InSbS [Cm] was studied in r²SCAN+rVV10 and r²SCAN (remark: signs depend on the cell's orientation), where its piezoelectric stress coefficient (e31) equals -0.14 C/m², its piezoelectric stress coefficient (e32) equals -0.53 C/m², its piezoelectric stress coefficient (e33) equals -0.74 C/m² and its piezoelectric stress coefficient (e35) equals -0.15 C/m². Within r2SCAN, Nb<sub>2</sub>Rh<sub>2</sub>InSb [I-42d] (remark: signs depend on the cell's orientation) is found to have a piezoelectric stress coefficient (e14) of 0.85 C/m² and a piezoelectric stress coefficient (e36) of 0.88 C/m². Within r2SCAN, La3Y13O24 [P1] (remark: signs depend on the cell's orientation) is found to have a piezoelectric stress coefficient (e21) of 0.02 C/m², a piezoelectric stress coefficient (e22) of 0.10 C/m², a piezoelectric stress coefficient (e23) of 0.04 C/m², a piezoelectric stress coefficient (e24) of -0.03 C/m², a piezoelectric stress coefficient (e25) of -0.02 C/m² and a piezoelectric stress coefficient (e26) of -0.01 C/m². Within r²SCAN+U and HSE06, Ti<sub>3</sub>V<sub>2</sub>W(PO<sub>4</sub>)<sub>6</sub> [R3] (remark: signs depend on the cell's orientation) is found to have a piezoelectric stress coefficient (e11) of 0.04 C/m², a piezoelectric stress coefficient (e14) of 0.05 C/m², a piezoelectric stress coefficient (e15) of 0.03 C/m², a piezoelectric stress coefficient (e22) of 0.00 C/m², a piezoelectric stress coefficient (e31) of 0.01 C/m² and a piezoelectric stress coefficient (e33) of 0.09 C/m². melilite-type La<sub>2</sub>Be<sub>2</sub>GeO<sub>7</sub> was studied in r2SCAN (remark: signs depend on the cell's orientation), where its piezoelectric stress coefficient (e14) equals 0.16 C/m² and its piezoelectric stress coefficient (e36) equals 0.21 C/m². CaSc<sub>2</sub>MoO<sub>6</sub> [P1] was studied in r²SCAN+U and HSE06 (remark: signs depend on the cell's orientation), where its piezoelectric stress coefficient (e31) equals -0.18 C/m², its piezoelectric stress coefficient (e32) equals -0.06 C/m², its piezoelectric stress coefficient (e33) equals -0.56 C/m², its piezoelectric stress coefficient (e34) equals -0.13 C/m², its piezoelectric stress coefficient (e35) equals 0.05 C/m² and its piezoelectric stress coefficient (e36) equals -0.14 C/m². Within r²SCAN+rVV10 and r²SCAN, AgAlP<sub>2</sub>Se<sub>6</sub> [C2] (remark: signs depend on the cell's orientation) is found to have a piezoelectric stress coefficient (e34) of 0.01 C/m² and a piezoelectric stress coefficient (e36) of 0.00 C/m². Within r²SCAN+U and HSE06, Ca<sub>2</sub>Mo<sub>3</sub>O<sub>8</sub> [P6<sub>3</sub>mc] (remark: signs depend on the cell's orientation) is found to have a piezoelectric stress coefficient (e15) of 0.23 C/m², a piezoelectric stress coefficient (e31) of 0.18 C/m² and a piezoelectric stress coefficient (e33) of -0.33 C/m². CrAsS [P2<sub>1</sub>3] was studied in r²SCAN and HSE06 (remark: signs depend on the cell's orientation), where its piezoelectric stress coefficient (e14) equals -0.12 C/m². Li<sub>2</sub>CdSiO<sub>4</sub> [Pmn2<sub>1</sub>] was studied in r2SCAN (remark: signs depend on the cell's orientation), where its piezoelectric stress coefficient (e15) equals -0.34 C/m², its piezoelectric stress coefficient (e24) equals -0.40 C/m², its piezoelectric stress coefficient (e31) equals -0.59 C/m², its piezoelectric stress coefficient (e32) equals -0.45 C/m² and its piezoelectric stress coefficient (e33) equals 0.94 C/m². SrAl2Sb2O7 [R32] was studied in r2SCAN (remark: signs depend on the cell's orientation), where its piezoelectric stress coefficient (e11) equals -0.18 C/m² and its piezoelectric stress coefficient (e14) equals -0.05 C/m². Within r2SCAN, Sr2VO3(PO4) [Cm] (remark: signs depend on the cell's orientation) is found to have a piezoelectric stress coefficient (e31) of 0.00 C/m², a piezoelectric stress coefficient (e32) of -0.17 C/m², a piezoelectric stress coefficient (e33) of -0.07 C/m² and a piezoelectric stress coefficient (e35) of -0.05 C/m².